Computed values

Q: What does harmonic transition-state theory on r²SCAN+rVV10//rev-vdW-DF2 give for *CH3N(CH2)CH2C(CH2)O → *CH2N(CH2)CH2C(CH2)O + *H over Cu(111) (remark: the same calculation in rev-vdW-DF2 missed its lab check on barriers)?
A: The log10(k_1/s⁻¹), forward step, T = 200 °C is 4.2, the log10(k_1/s⁻¹), forward step, T = 300 °C is 5.9, the log10(k_1/s⁻¹), forward step, T = 400 °C is 7.1 and the log₁₀(k_−1/s⁻¹), reverse step, per site with θ = 1 for each reacting adsorbate, T = 300 °C is 10.7.

Task: estimate the HSE06-D3(BJ)//r²SCAN+rVV10 result for the reaction Cl(g) + H* → HCl(g) (abstraction by a radical) at a surface Si atom on hydrogen-terminated Si(001)-2×1 surface (A = 2.36 nm² per surface cell) (remark: not checked against measurements; an electron probably moves on adsorption; other bonds change too; the surface has already gained unpaired spins).
Answer: precursor-state adsorption energy before reaction (negative = bound) -1.79 eV

Q: What does ωB97X-D3(BJ) give for gaseous BF3(thf) (name: trifluoro(tetrahydrofuran)boron)?
A: The largest F–B–O bond angle is 104 deg.

Task: estimate the r²SCAN result for adsorbed atomic Si on Nb/Si-terminated NbSi2(11-20) (C40 structure) (ideal bulk truncation, energetically most favorable termination) (remark: this method missed its lab check on pure metals' adatoms; this ideal face wouldn't be stable in equilibrium).
Answer: activation energy for migration along [001] 1.54 eV and migration energy perpendicular to [001] 1.42 eV